Calculated properties

compound  space group  theory  elastic modulus c44 [GPa]  elastic modulus c55 [GPa]  elastic modulus c66 [GPa]
NbVW6  Cmmm  r²SCAN  152  112  115